DFT results

Pu3ThK4S8 (space group R-3m) was studied in r2SCAN+rVV10, where its electron occupation of the 3p subshell per potassium atom equals 6.0, its centroid of the occupied K 3p PDOS (EF = 0) equals -15.18 eV, its electron occupation of the 6d subshell per thorium atom equals 2.2, its electron occupation of the 5f subshell per thorium atom equals 0.6, its centroid of the occupied Th 5f PDOS (EF = 0) equals -3.47 eV and its electron occupation of the 6d subshell per plutonium atom equals 1.9.
Within r²SCAN, Ga3Ni5Ba (space group Cmcm) is found to have an electron occupation of the 4p subshell per gallium atom of 2.5 and a centroid of the occupied Ga 4p PDOS (EF = 0) of -2.99 eV.
Within r2SCAN+U, Pu2Tl3Br8 (space group C2/m) is found to have an electron occupation of the 6s subshell per thallium atom of 1.9, a centroid of the occupied Tl 6s PDOS (EF = 0) of -6.06 eV, an electron occupation of the 6p subshell per thallium atom of 0.8, an electron occupation of the 6d subshell per plutonium atom of 1.5, an electron occupation of the 5f subshell per plutonium atom of 5.6 and a centroid of the occupied Pu 5f PDOS (EF = 0) of -1.38 eV.
C2H9NO6P2 (space group P-1) was studied in r2SCAN+rVV10, where its electron occupation of the 2p subshell per carbon atom equals 3.2, its occupied C 2p band center relative to the valence band maximum equals -3.90 eV, its electron occupation of the 1s subshell per hydrogen atom equals 0.5, its occupied H 1s band center relative to the valence band maximum equals -5.82 eV, its electron occupation of the 3p subshell per phosphorus atom equals 1.3 and its occupied P 3p band center relative to the valence band maximum equals -5.09 eV.
YAu3In (space group Pmmn) was studied in r²SCAN, where its electron occupation of the 5p subshell per indium atom equals 2.4 and its centroid of the occupied In 5p PDOS (EF = 0) equals -3.34 eV.
Ga4Ru2Zr3 (space group C2/m) was studied in r²SCAN, where its electron occupation of the 4d subshell per zirconium atom equals 3.0, its centroid of the occupied Zr 4d PDOS (EF = 0) equals -2.10 eV, its electron occupation of the 4d subshell per ruthenium atom equals 7.4, its centroid of the occupied Ru 4d PDOS (EF = 0) equals -2.35 eV, its electron occupation of the 4s subshell per gallium atom equals 1.1 and its centroid of the occupied Ga 4s PDOS (EF = 0) equals -6.93 eV.
Within r²SCAN, CmHPo (space group P-6m2) is found to have an electron occupation of the 6p subshell per polonium atom of 4.3 and an occupied Po 6p band center relative to the valence band maximum of -1.83 eV.
Within r2SCAN+rVV10, C15H18N4O3 (space group P21) is found to have an electron occupation of the 2p subshell per nitrogen atom of 3.1 and an occupied N 2p band center relative to the valence band maximum of -5.41 eV.
Within r²SCAN, RuW2B2 (space group Immm) is found to have an electron occupation of the 5d subshell per tungsten atom of 4.8, a centroid of the occupied W 5d PDOS (EF = 0) of -3.70 eV, an electron occupation of the 4d subshell per ruthenium atom of 7.2, a centroid of the occupied Ru 4d PDOS (EF = 0) of -3.81 eV, an electron occupation of the 2p subshell per boron atom of 2.5 and a centroid of the occupied B 2p PDOS (EF = 0) of -5.40 eV.
C9H9N3O2 (space group P-1) was studied in r2SCAN+rVV10, where its electron occupation of the 2p subshell per nitrogen atom equals 2.7 and its occupied N 2p band center relative to the valence band maximum equals -5.72 eV.
TaMn2O5 (space group Cmcm) was studied in r2SCAN+U, where its electron occupation of the 3d subshell per manganese atom equals 5.0, its centroid of the occupied Mn 3d PDOS (EF = 0) equals -3.57 eV, its electron occupation of the 5d subshell per tantalum atom equals 2.3, its centroid of the occupied Ta 5d PDOS (EF = 0) equals -5.72 eV, its electron occupation of the 2p subshell per oxygen atom equals 5.0 and its centroid of the occupied O 2p PDOS (EF = 0) equals -4.42 eV.
ZnCo2La (space group R-3m) was studied in r²SCAN, where its electron occupation of the 3d subshell per zinc atom equals 9.9 and its centroid of the occupied Zn 3d PDOS (EF = 0) equals -7.41 eV.
Within r2SCAN+rVV10, AgK2RbBr4 (space group Cmcm) is found to have an electron occupation of the 4p subshell per rubidium atom of 6.0, an occupied Rb 4p band center relative to the valence band maximum of -9.61 eV, an electron occupation of the 3p subshell per potassium atom of 6.0, an occupied K 3p band center relative to the valence band maximum of -11.91 eV, an electron occupation of the 4d subshell per silver atom of 9.9 and an occupied Ag 4d band center relative to the valence band maximum of -1.96 eV.
TlGeICl2 (space group Cm) was studied in r2SCAN+rVV10, where its electron occupation of the 5p subshell per iodine atom equals 5.2, its occupied I 5p band center relative to the valence band maximum equals -2.75 eV, its electron occupation of the 3p subshell per chlorine atom equals 5.4 and its occupied Cl 3p band center relative to the valence band maximum equals -4.07 eV.
GaZnIr2Sr2 (space group Ibam) was studied in r²SCAN, where its electron occupation of the 4p subshell per gallium atom equals 2.2 and its centroid of the occupied Ga 4p PDOS (EF = 0) equals -3.57 eV.
NaLiZn2Br6 (space group C2/c) was studied in r2SCAN+rVV10, where its electron occupation of the 3d subshell per zinc atom equals 10, its occupied Zn 3d band center relative to the valence band maximum equals -5.70 eV, its electron occupation of the 4p subshell per bromine atom equals 5.7 and its occupied Br 4p band center relative to the valence band maximum equals -1.59 eV.
Ca3Sn (space group P63/mmc) was studied in r²SCAN, where its electron occupation of the 5s subshell per tin atom equals 1.7, its centroid of the occupied Sn 5s PDOS (EF = 0) equals -7.42 eV, its electron occupation of the 5p subshell per tin atom equals 4.5 and its centroid of the occupied Sn 5p PDOS (EF = 0) equals -2.02 eV.
La4PdGe (space group Pmmn) was studied in r²SCAN, where its electron occupation of the 4s subshell per germanium atom equals 1.3, its centroid of the occupied Ge 4s PDOS (EF = 0) equals -8.12 eV, its electron occupation of the 4p subshell per germanium atom equals 2.8 and its centroid of the occupied Ge 4p PDOS (EF = 0) equals -2.07 eV.
La2Pd2Ga (space group C2/m) was studied in r²SCAN, where its electron occupation of the 4s subshell per gallium atom equals 1.2, its centroid of the occupied Ga 4s PDOS (EF = 0) equals -6.38 eV, its electron occupation of the 4p subshell per gallium atom equals 2.0 and its centroid of the occupied Ga 4p PDOS (EF = 0) equals -2.39 eV.
Pd4HfScSi2 (space group Amm2) was studied in r²SCAN, where its electron occupation of the 3d subshell per scandium atom equals 1.8, its centroid of the occupied Sc 3d PDOS (EF = 0) equals -2.28 eV, its electron occupation of the 5d subshell per hafnium atom equals 2.9, its centroid of the occupied Hf 5d PDOS (EF = 0) equals -2.77 eV, its electron occupation of the 4d subshell per palladium atom equals 9.2 and its centroid of the occupied Pd 4d PDOS (EF = 0) equals -3.98 eV.
SnPdSb (space group P21/c) was studied in r²SCAN, where its electron occupation of the 4d subshell per palladium atom equals 9.3, its centroid of the occupied Pd 4d PDOS (EF = 0) equals -3.85 eV, its electron occupation of the 5s subshell per tin atom equals 1.6, its centroid of the occupied Sn 5s PDOS (EF = 0) equals -7.16 eV, its electron occupation of the 5p subshell per tin atom equals 2.4 and its centroid of the occupied Sn 5p PDOS (EF = 0) equals -3.20 eV.
Zn12Sm (space group I4/mmm) was studied in r²SCAN, where its electron occupation of the 5d subshell per samarium atom equals 3.4, its centroid of the occupied Sm 5d PDOS (EF = 0) equals -2.19 eV, its electron occupation of the 3d subshell per zinc atom equals 10 and its centroid of the occupied Zn 3d PDOS (EF = 0) equals -7.80 eV.
K4Pu3SbTe8 (space group R-3m) was studied in r2SCAN+rVV10, where its electron occupation of the 3p subshell per potassium atom equals 6.0, its occupied K 3p band center relative to the valence band maximum equals -13.97 eV, its electron occupation of the 6d subshell per plutonium atom equals 2.1, its electron occupation of the 5f subshell per plutonium atom equals 5.4, its occupied Pu 5f band center relative to the valence band maximum equals -0.60 eV and its electron occupation of the 5s subshell per antimony atom equals 2.0.
AuPtLa2 (space group Pmc21) was studied in r²SCAN, where its electron occupation of the 5d subshell per lanthanum atom equals 2.2, its centroid of the occupied La 5d PDOS (EF = 0) equals -2.41 eV, its electron occupation of the 4f subshell per lanthanum atom equals 0.2, its centroid of the occupied La 4f PDOS (EF = 0) equals -2.43 eV, its electron occupation of the 5d subshell per platinum atom equals 9.0 and its centroid of the occupied Pt 5d PDOS (EF = 0) equals -3.22 eV.